Computed values

Fe<sub>2</sub>PdPt (space group I-4m2, no. 119) | PBEsol+DMFT | largest persistent d-electron local moment in the paramagnet: 2.715 μB | maximum instantaneous local moment of a d shell: 2.888 μB
ordered Hf<sub>0.25</sub>Ti<sub>0.75</sub>S<sub>0.75</sub>Se<sub>1.25</sub> (space group Pm, no. 6) | PBEsol+DMFT | largest persistent d-electron local moment in the paramagnet: 0.055 μB | maximum instantaneous local moment of a d shell: 1.461 μB | quasiparticle mass enhancement factor m*/m<sub>b</sub>: 1.090
LaNiBi (space group F-43m) | PBEsol+DMFT | largest persistent d-electron local moment in the paramagnet: 0.012 μB | maximum instantaneous local moment of a d shell: 0.955 μB
FeOSe<sub>2</sub>Y (space group C2/m, no. 12) | PBEsol+DMFT | largest persistent d-electron local moment in the paramagnet: 1.908 μB | maximum instantaneous local moment of a d shell: 2.303 μB | quasiparticle mass enhancement factor m*/m<sub>b</sub>: 3.660
MnPtS<sub>4</sub> (space group P-1, no. 2) | PBEsol+DMFT | largest persistent d-electron local moment in the paramagnet: 3.318 μB | maximum instantaneous local moment of a d shell: 3.534 μB
FeMn<sub>4</sub> (space group I4/m, no. 87), at p = 6 GPa | PBEsol+DMFT | largest persistent d-electron local moment in the paramagnet: 1.439 μB | maximum instantaneous local moment of a d shell: 2.225 μB
ZrFe4Pd (space group F-43m) | PBEsol+DMFT | largest persistent d-electron local moment in the paramagnet: 1.626 μB | maximum instantaneous local moment of a d shell: 2.296 μB | quasiparticle mass enhancement factor m*/m<sub>b</sub>: 3.728
C<sub>2</sub>N<sub>3</sub>Ta<sub>2</sub>Ti<sub>3</sub> (space group P3m1, no. 156) | PBEsol+DMFT | largest persistent d-electron local moment in the paramagnet: 0.231 μB | maximum instantaneous local moment of a d shell: 1.454 μB | quasiparticle mass enhancement factor m*/m<sub>b</sub>: 1.170
C<sub>3</sub>Si<sub>2</sub>Ti (space group P3m1, no. 156) | PBEsol+DMFT | largest persistent d-electron local moment in the paramagnet: 0.035 μB | maximum instantaneous local moment of a d shell: 1.464 μB
MgZrRu4 (space group F-43m) | PBEsol+DMFT | largest persistent d-electron local moment in the paramagnet: 0.198 μB | maximum instantaneous local moment of a d shell: 1.553 μB | quasiparticle mass enhancement factor m*/m<sub>b</sub>: 1.257
IrRhW<sub>2</sub> (space group Pmm2, no. 25) | PBEsol+DMFT | largest persistent d-electron local moment in the paramagnet: 0.041 μB | maximum instantaneous local moment of a d shell: 1.274 μB | quasiparticle mass enhancement factor m*/m<sub>b</sub>: 1.021
W3Mo2Ru (space group P4/mmm) | PBEsol+DMFT | largest persistent d-electron local moment in the paramagnet: 0.267 μB | maximum instantaneous local moment of a d shell: 1.697 μB | quasiparticle mass enhancement factor m*/m<sub>b</sub>: 1.152